First-principles data

1. Si dangling bond (backed by three Si) with N in place of the Si near the interface of SiO2 on Si0.75Ge0.25(001) strained to Si, at a depth of 0.8 Å in the Si0.75Ge0.25 from interface 2: HSE (remark: one site in one model; not checked against measurements) passivation reaction energy (negative if exothermic) exchanging atoms with N2 molecules and Si (Fermi level at mid-gap of Si0.75Ge0.25) -0.25 eV